Compound & System & Functional & Remark & Result \\
\hline
(0001) face of ruthenium with 25% of its hcp hollows filled by oxygen in a 2×2 superstructure & C atom (in C8H20N2Si; bonded to 3 C and N; C-C 1.52 to 1.53 Å, C-N 1.52 Å) of reacted SiH2(NHtBu)2 (split into C8H20N2Si (on O and Ru) and 2 × H (on Ru)), 0.57 nm⁻² coverage & RPBE ΔSCF on r2SCAN+rVV10 geometries & its lab check passed, but had no case like this; other products may be lower & C 1s core-level binding energy relative to EF (calibrated against one experimental peak) 285.92 eV \\
hydroxylated anatase TiO2(001) at a terminal OH coverage of 4.7 nm⁻² & C atom (in C4H10AlO; bonded to 3 H and C; one of 2 alike) of the adsorbed product of the step O-H* + AlMe2(OiPr) → O-AlMe(OiPr)* + CH4, 0.78 nm⁻² coverage & r2SCAN ΔSCF on r2SCAN+rVV10 geometries & its lab check passed, but had no case like this; the real surface's full reconstruction is left out; the product may have lower forms & C 1s BE (vs. E_vac of the adsorbate-free surface, one-point calibration to experiment) 289.94 eV \\
clean Si(111)-(2×2) adatom–rest-atom surface & C atom (in C2H4O2; bonded to 3 H and C) of reacted acetic acid (inserted into a surface Si-Si bond), 0.65 nm⁻² coverage & HSE06 ΔSCF on r2SCAN+rVV10 geometries & the real surface's full reconstruction is left out; other products may be lower & C 1s BE (vs. E_vac of the adsorbate-free surface, one-point calibration to experiment) 288.93 eV \\
fluorinated m-HfO2(-111) at a coverage of 18.3 F atoms nm⁻² & C atom (bonded to 3 H and C; one of 4 alike) of intact adsorbed SiH3(NiPr2), 0.76 nm⁻² coverage & r2SCAN ΔSCF on r2SCAN+rVV10 geometries & its lab check passed, but had no case like this; the surface is metastable, as it has a lower form; a bond of the surface opens & C 1s BE (vs. E_vac of the adsorbate-free surface, one-point calibration to experiment) 290.07 eV \\
bare Mo(110) slab & C atom (bonded to H and 2 C, and to 3 Mo of the surface; one of 2 alike) of intact adsorbed Mo(C6H6)2, 0.89 nm⁻² coverage & RPBE ΔSCF on r2SCAN+rVV10 geometries & its lab check passed, but had no case like this; partly dissociated, with a bond stretched by over 18% & C 1s core-level binding energy relative to EF (calibrated against one experimental peak) 284.47 eV \\
a-Al2O3 functionalized with OH at 7.2 groups/nm² & C atom (in C12H33N4Zr; bonded to 3 H and N; one of 4 alike) of reacted Zr(NEtMe)4 (turned into C12H33N4Zr (with H from the slab, on O)), 0.45 nm⁻² coverage & HSE06 ΔSCF on r2SCAN+rVV10 geometries & its lab check passed, but had no case like this; one small patch, and a learned potential made the glass; the surface is metastable, as it has a lower form; other products may be lower & C 1s BE (vs. E_vac of the adsorbate-free surface, one-point calibration to experiment) 290.86 eV \\
α-cristobalite SiO2(101) with 4.9 Q³ silanols/nm² & C atom (in a molecule with no bond to the surface; bonded to 3 H and C; one of 3 alike) of intact adsorbed tBuNH2, 0.61 nm⁻² coverage & r2SCAN ΔSCF on r2SCAN+rVV10 geometries & its lab check passed, but had no case like this & C 1s BE (vs. E_vac of the adsorbate-free surface, one-point calibration to experiment) 290.41 eV \\
bare Ir(111) slab & C atom (bonded to O and Co, and to Ir of the surface; one of 3 alike) of intact adsorbed Co(CO)3(NO), 0.98 nm⁻² coverage & r2SCAN ΔSCF on r2SCAN+rVV10 geometries & its lab check passed, but had no case like this; at best metastable, as a reacted form is lower & C 1s core-level binding energy relative to EF (calibrated against one experimental peak) 285.94 eV \\